First-principles data

Compound & Case & Method & Remark & Result \\
\hline
near-interface oxygen vacancy in a-Al2O3/a-SiO2 & z = 2.6 Å into a-Al2O3 (z = 0 at interface 1), bonding neighbors: 3 Al & DFT (r2SCAN) & one site in one model; not converged with the cell's size; the same calculation in HSE06 missed its lab check & effective electron correlation energy, U_eff, of the defect in charge state -1 -0.91 eV \\
O interstitial in amorphous In-Ga-O (In:Ga = 1:2) & where at net charge 0 the defect is a peroxide dumbbell, its two O ends bound to Ga at 1.90/2.05 Å and 1.97/2.01 Å respectively & DFT (r2SCAN) & a learned potential made the glass; not checked against measurements, and a related check on crystals missed; a single hole may be bound too weakly; one site in one model; includes a lasting rearrangement of the glass & effective two-electron correlation energy (U_eff) -0.45 eV \\
N_O defect in a-In-Ga-Zn-O with a cation ratio of In:Ga:Zn = 4:1:1 & at an O site with original In–O bond lengths of 2.05, 2.18, 2.26 and 2.46 Å & DFT (r2SCAN) & a learned potential made the glass; not checked against measurements, and a related check on crystals missed; a single hole may be bound too weakly; one site in one model & effective two-electron correlation energy (U_eff) 0.47 eV \\
Ga vacancy near the interface of Al2O3 on GaN(0001) & depth 4.2 Å in GaN, interface 2 = N-polar (000-1) GaN meeting Al2O3, 4 N nearest neighbours & HISS & one site in one model; the defect moves or rebonds away from this site; includes a wider rearrangement of the stack; not converged with the cell's size; an unsure charge correction; the same calculation in HSE06 missed its lab check & effective electron correlation energy, U_eff, of the defect in charge state +3 1.09 eV \\
O2 interstitial in amorphous InGaZnO4 with a low mass density of 4.75 g cm⁻³ & site by a void, relaxed structure for q = 0: triplet O2, zero metal coordination on each O & hybrid DFT (HSE06) & a learned potential made the glass; not checked against measurements, and a related check on crystals missed; one site in one model & effective two-electron correlation energy (U_eff) 0.19 eV \\
one C atom replacing Si in the vicinity of the SiO2/4H-SiC(1-100) interface & 1.1 Å into the 4H-SiC from interface 1, at a site bonded to 3 C + 1 O & HISS & one site in one model; includes a wider rearrangement of the stack; its rebonding leaves an atom further out short of a bond; the same calculation in HSE06 missed its lab check & effective electron correlation energy, U_eff, of the defect in charge state +1 -0.21 eV \\
near-interface oxygen vacancy in a-HfO2/a-Al2O3 & z = 4.2 Å into a-Al2O3 (z = 0 at interface 2), bonding neighbors: 3 Al & TASK & one site in one model; a nearby site is lower; a lower state of another sort isn't counted; a lower structure may be missing; the same calculation in HSE06 missed its lab check & effective electron correlation energy, U_eff, of the defect in charge state +1 -0.84 eV \\
near-interface oxygen vacancy in a-HfO2/a-InGaZnO4 & at a depth of 6.3 Å in amorphous InGaZnO4 from interface 1, with 2 Ga and 1 In nearest neighbors & TASK & one site in one model; a nearby site is lower; a lower state of another sort isn't counted; includes a wider rearrangement of the stack; not converged with the cell's size; a lower structure may be missing; the same calculation in HSE06 missed its lab check & effective electron correlation energy, U_eff, of the defect in charge state +1 -1.30 eV \\
interstitial H in the SiO2/Si(111) interface region & 9.0 Å into Si from interface 2, 2 Si bonds at q = +1, 1 Si bonds at q = -1 & hybrid DFT (HSE06) & one site in one model; this method missed its lab check & effective electron correlation energy, U_eff, of the defect in charge state 0 -0.34 eV \\
hole-induced peroxide defect (self-trapped holes, net charge +2) in amorphous In-Ga-Zn oxide of atomic ratio In:Ga:Zn = 5:1:6 & on atoms within a few Å of an O site at the top of the valence band, originally bonded to Zn at 1.99 Å, Zn at 2.01 Å, In at 2.10 Å, Zn at 2.17 Å & HSE06 (relaxed in HSE06) & a learned potential made the glass; not checked against measurements, and a related check on crystals missed; one site in one model & effective two-electron correlation energy (U_eff) -0.75 eV \\
O interstitial in amorphous In-Ga-O (In:Ga = 3:1) & site-averaged & HSE06 (relaxed in HSE06) & a learned potential made the glass; not checked against measurements, and a related check on crystals missed & effective two-electron correlation energy (U_eff) -0.94 eV \\
N vacancy close to the Si(111)/Si3N4 interface & z = 4.2 Å into a-Si3N4 (z = 0 at interface 2), bonding neighbors: 3 Si & DFT (r2SCAN) & one site in one model; includes a wider rearrangement of the stack; not converged with the cell's size; the same calculation in HSE06 missed its lab check & effective electron correlation energy, U_eff, of the defect in charge state 0 0.99 eV \\
O vacancy near the interface of monoclinic HfO2(001) on amorphous SiO2 & interface 1, 2.5 Å deep in monoclinic HfO2, 4 bonds to Hf & hybrid DFT (HSE06) & one site in one model; this method missed its lab check & effective electron correlation energy, U_eff, of the defect in charge state +1 -0.14 eV; effective electron correlation energy, U_eff, of the defect in charge state 0 1.63 eV; effective electron correlation energy, U_eff, of the defect in charge state -1 0.41 eV \\
O interstitial in amorphous In-Ga-Zn-O (In:Ga:Zn = 2:3:1) & at a site where it rests at charge 0 as a peroxide ion, with O bonded to In at 2.12 Å, In at 2.19 Å, and O bonded to Ga at 2.00 Å, Ga at 2.03 Å & DFT (r2SCAN) & a learned potential made the glass; not checked against measurements, and a related check on crystals missed; a single hole may be bound too weakly; one site in one model & effective two-electron correlation energy (U_eff) -0.22 eV \\
V_O near the interfaces of a HfO2/SiO2 bilayer on Si(001) & 0.1 Å into the amorphous HfO2 from interface 2, the first interface of SiO2 with HfO2, at a site bonded to 2 Hf + 1 Si & HISS & one site in one model; a nearby site is lower; a lower state of another sort isn't counted; the defect moves or rebonds away from this site; includes a wider rearrangement of the stack; not converged with the cell's size; a lower structure may be missing; the same calculation in HSE06 missed its lab check & effective electron correlation energy, U_eff, of the defect in charge state +1 -2.19 eV \\
near-interface V_Ge in a SiO2/Si0.75Ge0.25(001) stack (Si0.75Ge0.25 strained to the Si lattice) & 6.3 Å from interface 1 on the Si0.75Ge0.25 side, at a site with 1 Ge and 3 Si nearest neighbours & HISS & one site in one model; a nearby site is lower; a lower state of another sort isn't counted; not converged with the cell's size; the same calculation in HSE06 missed its lab check & effective electron correlation energy, U_eff, of the defect in charge state -1 0.62 eV \\